We ran r2SCAN+U on monoclinic LiLa4CoO8 [#12] and found that its mass per unit volume is 6.88 g/cm3 and its formation energy with respect to competing phases is -2 meV atom⁻¹.
We ran HSE06 on orthorhombic Rb2P3 [#69] and found that its calculated min. direct gap is 1.35 eV.
We ran HSE06 on monoclinic TaSiICl7 [#6] and found that its calculated E_g is 2.28 eV.
When tetragonal Mg3Rh5B2 [#127] is calculated with PBE, the mass per unit volume is 7.60 g/cm3, the formation energy with respect to competing phases is -36 meV atom⁻¹, the energy of cohesion is 5.12 eV/atom and the density of states at the Fermi energy is 0.32 per eV per atom.
When Cu3Si2Te2O13 [P-1] is calculated with r2SCAN+D4, the largest atomic magnetic moment is 0.68 Bohr magnetons, the μ_0M_s is 0.00 T and the energy of the lowest non-ferromagnetic order relative to the ferromagnetic state is -0.6 meV per magnetic atom.
We ran r²SCAN on Li4PdCdGe2 [P-4m2] and found that its volume per atom is 15.1 Å³/atom.
We ran r²SCAN on Ca2As [I4/mmm] and found that its magnetic moment per atom is 0.00 μ_B/atom.
When rutile NiF2 [P42/mnm] is calculated with r2SCAN+U, the largest atomic magnetic moment is 1.75 Bohr magnetons, the μ_0M_s is 0.00 T and the energy of the lowest non-ferromagnetic order relative to the ferromagnetic state is -20.2 meV per magnetic atom. Experimentally, NiF2 (P42/mnm) has an ordered moment of 2 μB (rutile, for Ni).
We ran r2SCAN+U on orthorhombic Li2Mn3F12 [#35] and found that its volume per atom is 11.4 Å³/atom.
When rhombohedral Pb3S2Br2 [#166] is calculated with r2SCAN+rVV10, the calculated E_g is 1.32 eV.
We ran r²SCAN on tetragonal LiCu2NiS4 [#121] and found that its enthalpy of formation is -0.46 eV/atom.
When monoclinic TlCrCl3 [#15] is calculated with PBE, the magnetic moment per atom is 0.00 μ_B/atom.